DFT results

Ga4PAsSb2 in P1, neutral Sb vacancy (VSb) (site 2 of 2), 32-atom cell | r2SCAN meta-GGA | mean outward NN displacement Δr around the defect: -0.332 Å | largest atomic shift in the host crystal: 0.941 Å
InScZnO4 in R3m, neutral Sc on the Zn site (ScZn), 28-atom cell | r2SCAN meta-GGA | mean outward NN displacement Δr around the defect: -0.002 Å | largest atomic shift in the host crystal: 0.216 Å
Sr2Co2O5 in P4/mmm, neutral Co vacancy (VCo) (14-fold site), 36-atom cell | DFT (PBE) | mean outward NN displacement Δr around the defect: 0.188 Å | largest atomic shift in the host crystal: 0.188 Å
Li2ZrWO6 in R3, neutral Li vacancy (VLi) (6-fold site), 40-atom cell | DFT (PBEsol) | mean outward NN displacement Δr around the defect: 0.119 Å | largest atomic shift in the host crystal: 0.139 Å